Calculated properties

breakdown of CCHCHCO already adsorbed on ruthenium (10-11) into CHCHC* and CO* by harmonic transition-state theory on optB88-vdW//rev-vdW-DF2 (remark: the same calculation in rev-vdW-DF2 missed its lab check on barriers) → log10 k_fwd (s⁻¹) at 200 °C 5.6, log10 k_fwd (s⁻¹) at 300 °C 7.1, log10 k_fwd (s⁻¹) at 400 °C 8.2, log10 of the backward rate constant in site⁻¹ s⁻¹ at 300 °C and unit coverages 1.8
surface reaction AlBr3_ads → AlBr2_ads + Br_ads on single-crystal W(110) by harmonic transition-state theory on optB88-vdW//rev-vdW-DF2 (remark: the same calculation in rev-vdW-DF2 missed its lab check on barriers; a pose with a barely broken bond is lower) → log10 k_fwd (s⁻¹) at 200 °C 12.3, log10 k_fwd (s⁻¹) at 300 °C 12.3, log10 k_fwd (s⁻¹) at 400 °C 12.3
surface reaction Ir(CH2CHCH2)(CO)3_ads → Ir(CH2CCH2)(CO)3_ads + H_ads on single-crystal Ir(211) by harmonic transition-state theory on r2SCAN+rVV10//rev-vdW-DF2 (remark: the same calculation in rev-vdW-DF2 missed its lab check on barriers; it probably has a faster way to split) → log10 k_fwd (s⁻¹) at 200 °C 13.0, log10 k_fwd (s⁻¹) at 300 °C 13.1, log10 k_fwd (s⁻¹) at 400 °C 13.1, log10 of the backward rate constant in site⁻¹ s⁻¹ at 300 °C and unit coverages 1.5, reactive sticking coefficient at 300 °C (log10) 0.0
dissociation of adsorbed SiHBr3 into SiBr3* and H* on Si-terminated NbSi2(10-12) by harmonic transition-state theory on r2SCAN+rVV10//rev-vdW-DF2 (remark: the same calculation in rev-vdW-DF2 missed its lab check on barriers; no saddle was found on the path) → log10 k_fwd (s⁻¹) at 200 °C 13.0, log10 k_fwd (s⁻¹) at 300 °C 13.1, log10 k_fwd (s⁻¹) at 400 °C 13.1, log10 of the backward rate constant in site⁻¹ s⁻¹ at 300 °C and unit coverages 3.2, reactive sticking coefficient at 300 °C (log10) -0.2
reaction BC* → B* + C* on Si-terminated IrSi(011) (axes b < a < c) by harmonic transition-state theory on r2SCAN+rVV10//rev-vdW-DF2 (remark: the same calculation in rev-vdW-DF2 missed its lab check on barriers; the surface itself rearranges) → log10 k_fwd (s⁻¹) at 200 °C -2.5, log10 k_fwd (s⁻¹) at 300 °C 0.2, log10 k_fwd (s⁻¹) at 400 °C 2.1
CH2CCHCCH2(ads) → CH2CCHCCH(ads) + H(ads) on RhAl(110) with mixed Al/Rh termination by harmonic transition-state theory on RPBE//rev-vdW-DF2 (remark: the barrier may be far too high, as the path may not begin at the reactant's lowest pose) → log10 k_fwd (s⁻¹) at 200 °C 5.6, log10 k_fwd (s⁻¹) at 300 °C 6.9, log10 k_fwd (s⁻¹) at 400 °C 7.9, log10 of the backward rate constant in site⁻¹ s⁻¹ at 300 °C and unit coverages 7.2
cyclo[C(CHC)CCHCHCH](a) → cyclo[C(CHC)CCCHCH](a) + H(a) step on a RuAl(100) slab with Al termination by harmonic transition-state theory on RPBE//rev-vdW-DF2 → log10 k_fwd (s⁻¹) at 200 °C -1.8, log10 k_fwd (s⁻¹) at 300 °C 1.0, log10 k_fwd (s⁻¹) at 400 °C 2.9, log10 of the backward rate constant in site⁻¹ s⁻¹ at 300 °C and unit coverages 3.6
reaction Si(CH3)(N(C(CH3)(NCH(CH3)2))(CH(CH3)2))* → SiN(C(CH3)(NCH(CH3)2))(CH(CH3)2)* + CH3* on Cu(111) by harmonic transition-state theory on r2SCAN+rVV10//rev-vdW-DF2 (remark: the same calculation in rev-vdW-DF2 missed its lab check on barriers) → log10 k_fwd (s⁻¹) at 200 °C -0.3, log10 k_fwd (s⁻¹) at 300 °C 2.0, log10 k_fwd (s⁻¹) at 400 °C 3.5, log10 of the backward rate constant in site⁻¹ s⁻¹ at 300 °C and unit coverages 6.4
surface reaction MoOI_ads → MoO_ads + I_ads on single-crystal Mo(110) by harmonic transition-state theory on optB88-vdW//rev-vdW-DF2 (remark: the same calculation in rev-vdW-DF2 missed its lab check on barriers) → log10 k_fwd (s⁻¹) at 200 °C 9.3, log10 k_fwd (s⁻¹) at 300 °C 9.8, log10 k_fwd (s⁻¹) at 400 °C 10.2, log10 of the backward rate constant in site⁻¹ s⁻¹ at 300 °C and unit coverages 11.7
Mo(NH2)(OH)* → Mo(H2O)(NH)* on the Mo/N-terminated β-Mo2N(001) surface by harmonic transition-state theory on RPBE//rev-vdW-DF2 (remark: the program warned about an electronic state) → log10 k_fwd (s⁻¹) at 200 °C -4.9, log10 k_fwd (s⁻¹) at 300 °C -1.7, log10 k_fwd (s⁻¹) at 400 °C 0.6
reaction AlH(Cp)* → AlH* + (Cp)* on Al/Ir-terminated IrAl(110) by harmonic transition-state theory on r2SCAN+rVV10//rev-vdW-DF2 (remark: the same calculation in rev-vdW-DF2 missed its lab check on barriers; only an estimate, as no saddle converged) → log10 k_fwd (s⁻¹) at 200 °C 4.3, log10 k_fwd (s⁻¹) at 300 °C 5.9, log10 k_fwd (s⁻¹) at 400 °C 7.1, log10 of the backward rate constant in site⁻¹ s⁻¹ at 300 °C and unit coverages 7.7
the reaction CH3N(C)CH2C* → CH3NC* + CH2C* on Al/Co-terminated CoAl(110) by harmonic transition-state theory on RPBE//rev-vdW-DF2 → log10 k_fwd (s⁻¹) at 200 °C 4.9, log10 k_fwd (s⁻¹) at 300 °C 6.6, log10 k_fwd (s⁻¹) at 400 °C 7.8, log10 of the backward rate constant in site⁻¹ s⁻¹ at 300 °C and unit coverages 3.5
reaction Hf(N(CH3)2)2(NH2)* → Hf(HN(CH3)2)(N(CH3)2)(NH)* on Hf/N-terminated HfN(100) by harmonic transition-state theory on RPBE//rev-vdW-DF2 (remark: the program warned about an electronic state) → log10 k_fwd (s⁻¹) at 200 °C 9.2, log10 k_fwd (s⁻¹) at 300 °C 10.1, log10 k_fwd (s⁻¹) at 400 °C 10.8, log10 kr (s⁻¹) for the reverse reaction at 300 °C 8.4
reaction Rh(acac)3* + O* → Rh(acac)2* + CH3C(O)2CHC(CH3)O* on Rh(111) precovered with 5.1 O per nm², 1.57 nm² cell, acac: acetylacetonate by harmonic transition-state theory on rev-vdW-DF2 (remark: this method missed its lab check on clean surfaces' barriers; the barrier may be too low, as DFT didn't follow the whole path; DFT didn't follow the whole path; may be too fast, as any rise to the separated fragments isn't counted) → log10 of the forward rate constant in site⁻¹ s⁻¹ at 200 °C and unit coverages -4.6, log10 of the forward rate constant in site⁻¹ s⁻¹ at 300 °C and unit coverages -1.4, log10 of the forward rate constant in site⁻¹ s⁻¹ at 400 °C and unit coverages 0.9
the reaction HF* + O* → OH* + F* on Al-terminated θ-CuAl2(001) by harmonic transition-state theory on rev-vdW-DF2 (remark: this method missed its lab check on barriers; a lower minimum lies just before the saddle) → log10 of the forward rate constant in site⁻¹ s⁻¹ at 200 °C and unit coverages 6.9, log10 of the forward rate constant in site⁻¹ s⁻¹ at 300 °C and unit coverages 7.8, log10 of the forward rate constant in site⁻¹ s⁻¹ at 400 °C and unit coverages 8.4
the reaction Ta(C2H5)Cl4* → TaCl4* + C2H5* on Al-terminated Al3Ta(110) by harmonic transition-state theory on optB88-vdW//rev-vdW-DF2 (remark: the same calculation in rev-vdW-DF2 missed its lab check on barriers) → log10 k_fwd (s⁻¹) at 200 °C 9.0, log10 k_fwd (s⁻¹) at 300 °C 9.7, log10 k_fwd (s⁻¹) at 400 °C 10.2